First-principles data

| compound | symmetry | method | result |
|---|---|---|---|
| Ti2MoIr | P4/mmm, tetragonal | DFT (r2SCAN) | interband imaginary permittivity ε″ at 3 eV 21; interband imaginary permittivity ε″ at 5 eV 14 |
| NbMnRuSi | F-43m, cubic | DFT (r2SCAN) | interband imaginary permittivity ε″ at 0.5 eV 0.32; interband imaginary permittivity ε″ at 0.75 eV 0.61; interband imaginary permittivity ε″ at 1 eV 0.82; interband imaginary permittivity ε″ at 1.25 eV 2.7; interband imaginary permittivity ε″ at 1.5 eV 12; interband imaginary permittivity ε″ at 2 eV 32 |
| 1T-TiSe2 | - | r2SCAN+rVV10 | interband imaginary permittivity ε″ at 3 eV 6.6; interband imaginary permittivity ε″ at 5 eV 7.8 |
| CeRu3B2 | P6/mmm, hexagonal | DFT (r2SCAN) | interband imaginary permittivity ε″ at 0.5 eV 50; interband imaginary permittivity ε″ at 0.75 eV 47; interband imaginary permittivity ε″ at 1 eV 42; interband imaginary permittivity ε″ at 1.25 eV 44; interband imaginary permittivity ε″ at 1.5 eV 26; interband imaginary permittivity ε″ at 2 eV 26 |
| CaLa4Sb5 | Immm, orthorhombic | r2SCAN+rVV10 | interband imaginary permittivity ε″ at 3 eV 10; interband imaginary permittivity ε″ at 5 eV 9.3 |
| La2MgIr3Ge4 | P-4m2, tetragonal | DFT (r2SCAN) | interband imaginary permittivity ε″ at 3 eV 9.4; interband imaginary permittivity ε″ at 5 eV 9.0 |
| VB3 | Amm2, orthorhombic | DFT (r2SCAN) | interband imaginary permittivity ε″ at 0.5 eV 67; interband imaginary permittivity ε″ at 0.75 eV 53; interband imaginary permittivity ε″ at 1 eV 45; interband imaginary permittivity ε″ at 1.25 eV 43; interband imaginary permittivity ε″ at 1.5 eV 29; interband imaginary permittivity ε″ at 2 eV 18 |
| TiTaSn | I4/mmm, tetragonal | DFT (r2SCAN) | interband imaginary permittivity ε″ at 3 eV 15; interband imaginary permittivity ε″ at 5 eV 9.8 |
| YMg6Ag2 | P4/mmm, tetragonal | DFT (r2SCAN) | interband imaginary permittivity ε″ at 3 eV 4.2; interband imaginary permittivity ε″ at 5 eV 1.9 |
| YRuCuSi2 | I-4m2, tetragonal | DFT (r2SCAN) | interband imaginary permittivity ε″ at 3 eV 8.7; interband imaginary permittivity ε″ at 5 eV 7.3 |
| BaAgBi | P-6m2, hexagonal | r2SCAN+rVV10 | interband imaginary permittivity ε″ at 0.5 eV 1.4; interband imaginary permittivity ε″ at 0.75 eV 6.4; interband imaginary permittivity ε″ at 1 eV 6.4; interband imaginary permittivity ε″ at 1.25 eV 6.3; interband imaginary permittivity ε″ at 1.5 eV 6.8; interband imaginary permittivity ε″ at 2 eV 28 |
| AuGe2SiP4 | Fmm2, orthorhombic | DFT (r2SCAN) | interband imaginary permittivity ε″ at 0.5 eV 3.5; interband imaginary permittivity ε″ at 0.75 eV 4.8; interband imaginary permittivity ε″ at 1 eV 4.0; interband imaginary permittivity ε″ at 1.25 eV 4.0; interband imaginary permittivity ε″ at 1.5 eV 8.6; interband imaginary permittivity ε″ at 2 eV 10 |
| Ca2Ni4As3P | P-4m2, tetragonal | DFT (r2SCAN) | interband imaginary permittivity ε″ at 3 eV 7.6; interband imaginary permittivity ε″ at 5 eV 9.0 |
| TaNb2V | P4/mmm, tetragonal | DFT (r2SCAN) | interband imaginary permittivity ε″ at 3 eV 17; interband imaginary permittivity ε″ at 5 eV 16 |
| LaHfRh2 | Cmcm, orthorhombic | DFT (r2SCAN) | interband imaginary permittivity ε″ at 3 eV 14; interband imaginary permittivity ε″ at 5 eV 11 |
| Ba2AuZnSn2 | P-6m2, hexagonal | DFT (r2SCAN) | interband imaginary permittivity ε″ at 0.5 eV 14; interband imaginary permittivity ε″ at 0.75 eV 18; interband imaginary permittivity ε″ at 1 eV 15; interband imaginary permittivity ε″ at 1.25 eV 25; interband imaginary permittivity ε″ at 1.5 eV 14; interband imaginary permittivity ε″ at 2 eV 15 |
| Ta2S8At | I422, tetragonal | r2SCAN+rVV10 | interband imaginary permittivity ε″ at 3 eV 7.7; interband imaginary permittivity ε″ at 5 eV 7.0 |
| La4BiPTe2 | P2/m, monoclinic | r2SCAN+rVV10 | interband imaginary permittivity ε″ at 0.5 eV 12; interband imaginary permittivity ε″ at 0.75 eV 8.9; interband imaginary permittivity ε″ at 1 eV 4.8; interband imaginary permittivity ε″ at 1.25 eV 2.2; interband imaginary permittivity ε″ at 1.5 eV 1.5; interband imaginary permittivity ε″ at 2 eV 4.6 |
| Ba3Ga2As4 | C2/m, monoclinic | r2SCAN+rVV10 | interband imaginary permittivity ε″ at 3 eV 13; interband imaginary permittivity ε″ at 5 eV 11 |
| NbPd12In3 | P4/mmm | DFT (r2SCAN) | interband imaginary permittivity ε″ at 0.5 eV 51; interband imaginary permittivity ε″ at 0.75 eV 46; interband imaginary permittivity ε″ at 1 eV 36; interband imaginary permittivity ε″ at 1.25 eV 39; interband imaginary permittivity ε″ at 1.5 eV 45; interband imaginary permittivity ε″ at 2 eV 30 |
| Ag2SnTe3 | Imm2 | r2SCAN+rVV10 | interband imaginary permittivity ε″ at 3 eV 8.6; interband imaginary permittivity ε″ at 5 eV 8.9 |
| SrCuGaGe2 | I-4m2, tetragonal | DFT (r2SCAN) | interband imaginary permittivity ε″ at 0.5 eV 74; interband imaginary permittivity ε″ at 0.75 eV 29; interband imaginary permittivity ε″ at 1 eV 20; interband imaginary permittivity ε″ at 1.25 eV 18; interband imaginary permittivity ε″ at 1.5 eV 19; interband imaginary permittivity ε″ at 2 eV 23 |
| AgAu7Ga2 | I4/mmm, tetragonal | DFT (r2SCAN) | interband imaginary permittivity ε″ at 3 eV 6.4; interband imaginary permittivity ε″ at 5 eV 4.2 |
| Nb12PtAl3 | Pmmm, orthorhombic | DFT (r2SCAN) | interband imaginary permittivity ε″ at 0.5 eV 133; interband imaginary permittivity ε″ at 0.75 eV 74; interband imaginary permittivity ε″ at 1 eV 50; interband imaginary permittivity ε″ at 1.25 eV 42; interband imaginary permittivity ε″ at 1.5 eV 37; interband imaginary permittivity ε″ at 2 eV 30 |
| Mg8GaSn2 | C2/m, monoclinic | DFT (r2SCAN) | interband imaginary permittivity ε″ at 0.5 eV 65; interband imaginary permittivity ε″ at 0.75 eV 32; interband imaginary permittivity ε″ at 1 eV 32; interband imaginary permittivity ε″ at 1.25 eV 39; interband imaginary permittivity ε″ at 1.5 eV 41; interband imaginary permittivity ε″ at 2 eV 31 |
| Mg6Pd2Au | P42/mnm | DFT (r2SCAN) | interband imaginary permittivity ε″ at 0.5 eV 159; interband imaginary permittivity ε″ at 0.75 eV 83; interband imaginary permittivity ε″ at 1 eV 41; interband imaginary permittivity ε″ at 1.25 eV 25; interband imaginary permittivity ε″ at 1.5 eV 18; interband imaginary permittivity ε″ at 2 eV 11 |
| YPt2Si | Cmcm, orthorhombic | DFT (r2SCAN) | interband imaginary permittivity ε″ at 3 eV 14; interband imaginary permittivity ε″ at 5 eV 8.5 |
| shandite-type Pd3Tl2S2 | - | DFT (r2SCAN) | interband imaginary permittivity ε″ at 0.5 eV 52; interband imaginary permittivity ε″ at 0.75 eV 27; interband imaginary permittivity ε″ at 1 eV 22; interband imaginary permittivity ε″ at 1.25 eV 21; interband imaginary permittivity ε″ at 1.5 eV 16; interband imaginary permittivity ε″ at 2 eV 9.4 |
| Ba2Pd6AuGe | C2/m, monoclinic | DFT (r2SCAN) | interband imaginary permittivity ε″ at 0.5 eV 22; interband imaginary permittivity ε″ at 0.75 eV 23; interband imaginary permittivity ε″ at 1 eV 18; interband imaginary permittivity ε″ at 1.25 eV 15; interband imaginary permittivity ε″ at 1.5 eV 21; interband imaginary permittivity ε″ at 2 eV 20 |
| C12H16AuS8 | P1 | r2SCAN+rVV10 | interband imaginary permittivity ε″ at 3 eV 0.67; interband imaginary permittivity ε″ at 5 eV 1.6 |
| BaPd | Pnma, orthorhombic | DFT (r2SCAN) | interband imaginary permittivity ε″ at 0.5 eV 33; interband imaginary permittivity ε″ at 0.75 eV 33; interband imaginary permittivity ε″ at 1 eV 33; interband imaginary permittivity ε″ at 1.25 eV 21; interband imaginary permittivity ε″ at 1.5 eV 15; interband imaginary permittivity ε″ at 2 eV 11 |
| SrPdPt2 | R-3m, rhombohedral | DFT (r2SCAN) | interband imaginary permittivity ε″ at 0.5 eV 67; interband imaginary permittivity ε″ at 0.75 eV 37; interband imaginary permittivity ε″ at 1 eV 43; interband imaginary permittivity ε″ at 1.25 eV 26; interband imaginary permittivity ε″ at 1.5 eV 26; interband imaginary permittivity ε″ at 2 eV 23 |